Within RPBE, Ga grain-boundary diffusion in the (10-11)[1-210] symmetric tilt GB of HCP Ru (remark: the same calculation in r2SCAN missed its lab check) is found to have an energy of the segregated solute minus that at its most stable site in bulk Ru of -0.52 eV. Within r2SCAN with a full core hole, an O atom (neighbours Ga at 1.82 Å (which has 4 O), Zn at 1.94 Å (4 O), In at 2.08 Å (5 O)) in amorphous In-Ga-Zn oxide (In:Ga:Zn = 1:3:2) (defect-free, quenched sample 5, 1 eV broadening, energy scale calibrated to ZnO's measured peak) (remark: such values missed their lab check; a learned potential made the glass) is found to have an oxygen K-edge XAS onset (0.25 Mb cross-section threshold) of 532.10 eV, a centroid energy of the O K-edge absorption spectrum between 528 and 548 eV of 538.48 eV and an oxygen K-shell absorption peak energy Ep (only peak) of 535.3 eV. O on As's site at the Ga core of the Lomer edge dislocation in GaAs (F-43m) (Burgers vector 1/2⟨110⟩, line along ⟨110⟩, glide plane (001), core structure: 5/7 ring, one defect per 16.0 Å of line) was studied in r2SCAN (remark: not checked against measurements; the crystal between the cell's cores is strongly sheared), where its ε(+1/-1) − E_VBM in the bulk equals 0.72 eV. Within ωB97M-V/C-PCM//B3LYP-D4, the aqueous cleavage of the Si-Si bond of SiHF2-SiH3 (a cluster model of silicon) by NH2O⁻ (3 further explicit waters, etchant at 1 mol/L, an alternative to the lowest path found, associative path) (remark: this method missed its lab check; rough, as a constrained structure stands in for a saddle) is found to have a Gibbs free energy barrier at 25 °C (largest rise from the reactants or any preceding minimum) of 42.2 kJ mol⁻¹. Within harmonic transition-state theory on rev-vdW-DF2, the reaction SiCl4* → SiCl3* + Cl* on Si-terminated C54-TiSi2(111) precovered with 8.8 CH3 per nm² (1.36 nm² cell) (remark: this method missed its lab check on clean surfaces' barriers; the surface itself rearranges; may include a further rebuilding of the surface; the barrier may be too low, as DFT didn't follow the whole path; may be too fast, as any rise to the separated fragments isn't counted) is found to have a log10(kf/s⁻¹) at 200 °C of -4.1, a log10(kf/s⁻¹) at 300 °C of -1.1, a log10(kf/s⁻¹) at 400 °C of 1.0 and a common logarithm of the reaction probability per surface collision from the gas phase at 300 °C, layer blocking not included of -14.2. An ordered monolayer of the alcohol C8H18O (R-OH → RO* + ½ H2, R = octyl) on bare Au(111) (5.49 molecules per nm², 2 per cell) was studied in rev-vdW-DF2 (remark: without the herringbone reconstruction), where its tail gauche bond count equals 0 per cell, its average number of bonds between adsorbate and surface, Nb equals 2 per molecule and its avg. bond length, adsorbate O to substrate Au equals 2.27 Å. In substituting for Al (In_Al) in alpha-Al₂O₃ (spin-polarized, total moment 0 μB at charge state 0 and 1 μB at charge state -1) was studied in HISS (remark: one charge is never the lowest (negative U); such values missed their lab check), where its vertical optical ionization energy, electron to the conduction band, initial charge state -1 equals 2.86 eV and its vertical transition energy for radiative hole capture, initial charge state -1 equals 6.59 eV. N on S's site next to O on S's site in 2H-MoS2 (P63/mmc) (2H polytype, at the measured lattice, charge -1, C3v symmetry, local vibrational mode: the highest of 3, shared by the defect's N and O) was studied in r2SCAN, where its kinetic energy distribution (KED) fraction for the N atom in the defect equals 0.56, its kinetic energy distribution (KED) fraction for the O atom in the defect equals 0.42 and its angle of the mode eigenvector to the crystallographic c axis at the defect's nitrogen atom equals 0 °. Ir substituting for Al (Ir_Al) in B3 AlSb was studied in r2SCAN+rVV10 with HSE06 band edges (remark: spin-orbit coupling matters here, and is left out; less sure for a partly filled d or f shell), where its (0/+) CTL above the VBM equals 0.64 eV, its (0/+) CTL below the CBM equals 1.12 eV, its (-/0) CTL above the VBM equals 1.04 eV, its (-/0) CTL below the CBM equals 0.72 eV, its (2-/-) CTL above the VBM equals 1.46 eV and its (2-/-) CTL below the CBM equals 0.30 eV. Within r2SCAN, a pair made of interstitial H and antisite B on the N sublattice (Hᵢ–B_N) in hexagonal BN (using measured cell parameters, net charge -1) (remark: such values missed their lab check) is found to have a mean initial-state N 1s binding energy shift of 2 atoms at 2.4 Å from the defect centre, relative to the pristine crystal of -1.23 eV, a N 1s BE(defective) − BE(pristine), initial state only, 2-atom mean for the lower-valued of 2 kinds of site at 2.8 Å from the defect centre of -1.30 eV, a N 1s BE(defective) − BE(pristine), initial state only, single atom, higher-valued of 2 kinds of site at 2.8 Å from the defect centre of -0.67 eV and a mean initial-state N 1s binding energy shift of 2 atoms at 3.1 Å from the defect centre, relative to the pristine crystal of -1.26 eV. Within transition-state theory on HSE06-D3(BJ)//r2SCAN+rVV10, the etch step *TiBr2 + HBr(g) → *TiBr2-Br + H (on 1 O), where Br is shared with Ti (HBr splitting its H-Br bond; once the site has reacted with 2 HBr) on bare anatase TiO2(001) (1.28 nm² cell) (remark: not checked against measurements; the reference surface relaxed to a lower form; the surface is metastable, as it has a lower form) is found to have a log10 of the gas-surface reaction rate per open site in s⁻¹ at 1 Torr and 25 °C, gas phase as the initial state of -8.8, a log10 of the gas-surface reaction rate per open site in s⁻¹ at 1 Torr and 250 °C, gas phase as the initial state of -4.0, a log10 of the gas-surface reaction rate per open site in s⁻¹ at 1 Torr and 600 °C, gas phase as the initial state of -1.3, a log10 of the first-order rate constant in s⁻¹ for reaction of the adsorbed reactant at 25 °C of -4.1, a log10 of the first-order rate constant in s⁻¹ for reaction of the adsorbed reactant at 250 °C of 2.7 and a log10 of the first-order rate constant in s⁻¹ for reaction of the adsorbed reactant at 600 °C of 6.3. Within LAK on r2SCAN geometries, an O atom (bonded to 4 Zn; 3.17 Å from the defect) at an O vacancy holding one H (charge +1; as H on metal; the missing O was bonded to 1 In and 3 Zn; nearest metals Zn at 1.8 Å, In at 2.1 Å, Zn at 2.5 Å, Zn at 2.6 Å and Zn at 2.9 Å) in a-In-Zn-O (cation ratio In:Zn = 1:3) (remark: such values missed their lab check; a learned potential made the glass) is found to have a ¹⁷O quadrupolar coupling constant C_Q of -1.93 MHz. Within r2SCAN, an O atom (bonded to 2 In and 1 Ga; 2.92 Å from the defect) at an O vacancy holding one H (charge +1; as H on metal; the missing O was bonded to 1 In and 2 Ga; nearest metals Ga at 2.0 Å, In at 2.1 Å, Ga at 2.2 Å, Ga at 3.1 Å and In at 3.6 Å) in amorphous phase of In-Ga-Zn-O with 1:4:1 cation stoichiometry (remark: such values missed their lab check; a learned potential made the glass) is found to have a ¹⁷O quadrupolar coupling constant C_Q of 4.63 MHz and a ηQ of 0.24. Cl at a vacancy trap on the Ir sublattice of IrSi (No. 62) was studied in RPBE on rescaled r2SCAN geometries (remark: not checked against measurements; the small cell strains the interstitial, raising its energy), where its base-10 logarithm of the number of vacancies per host atom needed to bind half of the chlorine atoms at 100 °C equals -43.4, its base-10 logarithm of the number of vacancies per host atom needed to bind half of the chlorine atoms at 400 °C equals -24.0 and its base-10 logarithm of the number of vacancies per host atom needed to bind half of the chlorine atoms at 800 °C equals -15.1. a free-standing (-111) film of 6 cation layers cut from monoclinic (P21/c) Hf0.5Zr0.5O2 (Hf and Zr in alternate planes, with 2 H2O taken up on each face, doped with 1 La for Hf and 1 interstitial H per 44 Å² cell, dopants in the middle layers) was studied in r2SCAN+rVV10 (remark: not checked against measurements; sensitive to the arrangement of H; its sign can depend on which middle layer the dopants took), where its vacuum-level shift on doping at the face where the level was initially higher minus that at the face where it was initially lower equals -0.68 eV. Within r2SCAN+rVV10, a surface W atom (bonded to 10 W, and to Zn of the adsorbate; level with the adsorbate-free surface's top heavy atom; one of 3 alike) beside intact adsorbed ZnEt2 on clean W(110) (surface coverage 0.88 nm⁻²) (remark: at best metastable, as a reacted form is lower) is found to have a minimum W–W bond length of 2.67 Å, a largest bonded W–W distance of 3.24 Å and a surface–adsorbate W–Zn bond length of 2.57 Å. Within r2SCAN ΔSCF on r2SCAN+rVV10 geometries, a C atom (in C6H18N3Ti; bonded to 3 H and N; one of 6 alike) of reacted Ti(NMe2)4 (split into C6H18N3Ti (on N and Si) and C2H6N (on Si)) on β-Si₃N₄ (0001) surface without adsorbates (surface coverage 0.67 nm⁻²) (remark: its lab check passed, but had no case like this; the surface is metastable, as it has a lower form; other products may be lower) is found to have a C 1s BE (vs. E_vac of the adsorbate-free surface, one-point calibration to experiment) of 291.10 eV. Within r2SCAN+rVV10, a single Mg adatom at an A step (with a square microfacet) of Mg(0001) is found to have a step attachment energy at the ascending step edge, relative to the terrace (negative if bound to the step) of -0.779 eV. Within optB86b-vdW on r2SCAN geometries, interstitial Zn (Znᵢ) diffusion in MoP (No. 187) (remark: not checked against measurements) is found to have a migration energy for three-dimensional diffusion of 1.55 eV and a highest saddle-point energy along the Zn diffusion path relative to bulk Zn of 6.09 eV. A C atom (in C5H15N2Si; bonded to 3 H and N; one of 4 alike) of the adsorbed product of the step O-H* + SiMe2(NMe2)2 → O-SiMe(NMe2)2* + CH4 on amorphous SiO2 with 4.1 OH per nm² (coverage 0.69 per nm²) was studied in r2SCAN ΔSCF on r2SCAN+rVV10 geometries (remark: not checked against measurements; one small patch, and a learned potential made the glass; the surface is metastable, as it has a lower form; the product may have lower forms), where its C 1s XPS chemical shift vs. C bonded to 3 H and one N in gas-phase BDMADMS equals -0.09 eV. W(CH₃)₆* splitting into W(CH₃)₅* and CH₃* on the (112) facet of tetragonal WSi₂, Si-terminated, with 4.8 I per nm² preadsorbed (simulation cell of 1.24 nm² in the surface plane) was studied in harmonic transition-state theory on optB88-vdW//rev-vdW-DF2 (remark: the same calculation in rev-vdW-DF2 missed its lab check on clean surfaces' barriers; the barrier may be too high, as the path starts above the reactants' lowest state; the surface itself rearranges; the layer rearranges into a higher form than its reference, and a lower one may exist; the path may rise further; only an estimate, as no saddle converged; may be too fast, as any rise to the separated fragments isn't counted), where its log10(kf/s⁻¹) at 200 °C equals 4.3, its log10(kf/s⁻¹) at 300 °C equals 5.6, its log10(kf/s⁻¹) at 400 °C equals 6.5 and its common logarithm of the reaction probability per surface collision from the gas phase at 300 °C, layer blocking not included equals -6.6. Within RPBE//rev-vdW-DF2, the reaction 2 Ni(EtCp)2(g) + 3 Al(CH3)3(g) + 5/2 H2(g) → Ni2Al3(s) + 4 cyclo[C(CHCH3)CHCHCHCH](g) + 9 CH4(g) (remark: this method missed its lab check, putting depositions too far uphill) is found to have an electronic reaction energy ΔEr of -7.18 eV, a ΔG_rxn (200 °C, each gas at 1 bar) of -9.73 eV, a ΔG_rxn (300 °C, each gas at 1 bar) of -10.30 eV and a ΔG_rxn (400 °C, each gas at 1 bar) of -10.84 eV. gaseous Ge(CH2SiMe3)Cl3 (name: trichloro(trimethylsilylmethyl)germane) was studied in binary-encounter-Bethe (BEB) theory on G0W0 levels//ωB97X-D3(BJ) (remark: not checked against measurements), where its energy of the electron-impact ionisation cross-section maximum equals 68 eV. the Si-Br cleavage reaction between the OH⁻ anion and halogen-etched silicon in aqueous media (cluster model: Si(SiH₃)₃-Br) (extra explicit H2O: 2, etchant: 1 mol/L, pathway: direct, no adduct) was studied in PBE0-D3(BJ)/SMD//B3LYP-D4 (remark: this method missed its lab check), where its Gibbs free energy of the reactant complex relative to the separated reactants at 25 °C equals 34.8 kJ mol⁻¹ and its relative Gibbs energy of the post-reaction complex (25 °C, separated reactants as zero) equals -89.3 kJ mol⁻¹.